compound & symmetry & system & functional & remark & result \\
\hline
Ga₂InN₂As & P3m1 & at 10 GPa & PET-OMat-S (machine-learned potential) & - & lowest optical-branch frequency at the BZ center (negative for an imaginary mode) 50.24 1/cm \\
MgHg2Se2Te & Imm2 & - & mBJ & - & calculated direct band gap 0.971 eV \\
Ru₂HfSc & Immm & - & r²SCAN & - & ρ 10.71 g/cc; mean distance to the closest neighbouring atom 2.777 Å; avg. distance from Hf to its 8 NNs 2.778 Å \\
Ce3CoSn & Pm-3m & - & r²SCAN & doubtful & volume 27.2 Å3/atom \\
ordered Ga₀.₇₅Al₀.₂₅N & P3m1 & +2.4% biaxial strain in the (0001) plane & DFT-LDA & - & elastic strain energy 16.76 meV per atom; ⟨σ∥⟩ (tension positive) 10.15 GPa \\
Hf₂TiCN₂ & I4mm & - & GGA-PBEsol & - & bulk resistivity × MFP, basal plane 8.630 10⁻¹⁶ Ω m²; out-of-plane (c-axis) ρλ product 12.77 10⁻¹⁶ Ω m²; Hill-averaged Poisson ratio 0.213; polycrystalline P-wave velocity 6.859 km s⁻¹; S-wave velocity of the polycrystalline material 4.141 km s⁻¹; ΘD (elastic) 611.5 K \\
Au₂MgSc & P4/mmm & - & DFT-LDA & - & calculated bandgap 0.00 eV \\
InZn₂Rh & I-4m2 & - & r²SCAN & - & volume 15.3 Å3/atom \\
Rh₂Zr₂AsP & P-4m2 & - & DFT-LDA & - & volume 17.5 Å3/atom \\
AlZn₂ & P-3m1 & - & GGA-PBEsol & - & formation energy per atom 0.01 eV/atom \\
SrPdO3 & C2/m & +2% biaxial strain in the (010) plane & r²SCAN & - & lowest optical-branch frequency at the BZ center (negative for an imaginary mode) 42.45 1/cm; average high-frequency dielectric constant 5.515; n_avg (long-wavelength limit, mean over directions) 2.348 \\
Ga₄Ti₂Ca & I4/mmm & - & GGA-PBEsol & - & bulk modulus K 90 GPa \\
WCa₂Se₅ & C2 & - & r²SCAN & doubtful & static k value 17.8 \\
MgCs₂I₂Br₂ & I4/mmm & - & vdW-DF-C09 & - & me* 0.38 m₀ \\
scandium(III) sulfide & R-3c & +1.6% biaxial strain in the (11-20) plane, other dimensions held & r²SCAN & - & static k value 22.5 \\
CaAgCuSi2 & I-4m2 & - & r2SCAN-L & - & formation energy per atom -0.28 eV/atom \\